DFT results

[DFT-LDA] wurtzite AlN with Lu on 16.7% of the cation sites, (0001) film at +1% biaxial strain, one quasi-random Al40Lu8N48 cell, uniform polarization reversal through the layered hexagonal structure (remark: not checked against measurements): ferroelectric switching barrier = 275.8 meV per formula unit, energy of the switched state relative to the initial state, with the dopant sites unchanged = 2.1 meV per formula unit, Psp (half the switching charge along c) = 116.8 μC/cm²
[ωB97X-D3(BJ)] reactant complex of the gas-phase reaction HfCp2Cl2 + SiF(OH)(OSiH3)2 → Hf(OSiF(OSiH3)2)Cp2Cl + HCl, singlet; second reactant: a molecular model of a silanol beside a fluoride; surface modeled: silica: ΔS(298 K, 1 bar) relative to separated reactants = -201.5 J/(mol K), total Hirshfeld charge of the reactant 1 fragment = 0.10 e
[DD-PBE0 on HSE06 geometries] hafnon (HfSiO4), vacancy on the hafnium sublattice (VHf), charge -1, spin 1/2, about C1 symmetry, nucleus: Si with 4 O at 1.63 Å, 3.45 Å from the atom with the most spin (remark: this charge is never the stable one; the isotropic part lacks core polarization): Fermi-contact hyperfine coupling a for silicon-29 = 1.07 MHz, silicon-29 dipolar hyperfine coupling constant (A∥ − A_iso)/2 = -0.38 MHz
[B3LYP-D4/C-PCM with 12 explicit outer waters] [In(C6H4O2)(H2O)4]+ in water, octahedral, singlet, ligand bound by 2 phenolic O; ligand, in any protonation state: catecholate: mean bond length from In to the ligand's phenolic O = 2.156 Å, average In–O distance to the coordinated water molecules = 2.217 Å, H-bond count with outer waters (solute as donor) = 8, number of H-bonds accepted from outer-shell waters = 5
[r2SCAN+rVV10] wurtzite Al0.67Sc0.33N with Ti on 18.8% of the cation sites and compensating vacancies on 6.25% of the cation sites, stress-free, one quasi-random Al20Sc16Ti9N48 cell: mean Bader charge on Al atoms = 2.50 e, mean Bader charge on Sc atoms = 1.89 e, mean Bader charge on Ti atoms = 2.05 e, mean Bader charge on N atoms = -2.06 e
[DFT (r2SCAN)] amorphous InGaZnO4 generated with a cooling rate of 270 K/ps, 96 O atoms, defect-free, quenched sample 5 (remark: not checked against measurements; a learned potential made the glass): mean initial-state O 1s BE shift of the 6 atoms with 3 Ga nearest neighbors (vs. the overall O mean) = 0.35 eV, initial-state O 1s BE shift vs. the overall O mean, averaged over the 4 atoms with 1 Ga and 3 Zn nearest neighbors = -0.16 eV, initial-state O 1s BE shift vs. the overall O mean, averaged over the 6 atoms with 2 In and 1 Ga nearest neighbors = -0.02 eV, initial-state O 1s BE shift vs. the overall O mean, averaged over the 4 atoms with 2 In and 2 Ga nearest neighbors = 0.23 eV, mean initial-state O 1s BE of the 7 atoms with a first shell of 2 In, 1 Ga and 1 Zn minus that of all O atoms = 0.19 eV, initial-state O 1s BE shift vs. the overall O mean, averaged over the 8 atoms with 2 In and 1 Zn nearest neighbors = -0.37 eV
[ωB97M-V/SMD//B3LYP-D4] oxidation of the Si-Si bond in the SiGe cluster model SiH(GeH3)2-SiH3 by aqueous H2O2, 3 further explicit waters, etchant at 1 mol/L, one-step oxidation (remark: this method missed its lab check): ΔG of the reactant complex vs. separated reactants (25 °C) = 29.4 kJ/mol, Gibbs energy of the transition state relative to the separated reactants (2 Si-O bonds form, Si-Si breaks, O-O breaks and 4 H transfers, 25 °C) = 133.8 kJ/mol, product-complex free energy at 25 °C, referenced to the free reactants = -456.2 kJ/mol
[DFT (r2SCAN)] wurtzite GaN alloyed with Ca and Ti at 25% and 25% of the cation sites, respectively, stress-free, one quasi-random Ga24Ca12Ti12N48 cell, single domain (remark: the same calculation in r2SCAN+rVV10 missed its lab check): piezoelectric strain constant d33 = 13.4 pm/V, piezoelectric strain constant d31 = -5.5 pm/V, piezoelectric strain constant d15 = -3.7 pm/V, thin-film piezoelectric coefficient d33,f along c, substrate-clamped = 7.33 pm/V
[r2SCAN+rVV10] Sb_2 supported on single-layer h-BN, lowest form found, unreacted with the surface (remark: this method missed its lab check): energy gain per atom on clustering of isolated adatoms (positive if clustering is favorable) = 1.41 eV, detachment energy of one atom to an isolated adatom = 2.82 eV, mean adsorption energy per atom relative to free atoms (positive = exothermic) = 1.57 eV
[RPBE//rev-vdW-DF2] loss of one H atom from adsorbed CHCHCHCCHO to the Ir(111) surface, leaving CCHCHCCHO* and H* (remark: not checked against measurements): reaction energy with each species adsorbed separately = 0.07 eV
[rev-vdW-DF2] reaction Al(N(CH3)2)2(Cp)* → Al(N(CH3)2)2* + (Cp)* on Al-terminated Al3Ta(110) (remark: this method missed its lab check; the barrier may be too low, as DFT didn't follow the whole path): forward barrier Ea,fwd, referenced to the adsorbed reactant = 1.08 eV, apparent activation barrier, referenced to the gas-phase reactant = -2.00 eV
[harmonic transition-state theory on rev-vdW-DF2] reaction SiIN(CH3)2* → N(CH3)2* + SiI* on Si/Ti-terminated C54-TiSi2(131) (axes a < b < c) (remark: this method missed its lab check on barriers; a bond is so stretched that an adsorbate may be little more than its pieces; the barrier may be far too high, as the path may not begin at the reactant's lowest pose): log10 of the forward rate constant in s⁻¹ at 200 °C = -4.3, log10 of the forward rate constant in s⁻¹ at 300 °C = -1.0, log10 of the forward rate constant in s⁻¹ at 400 °C = 1.3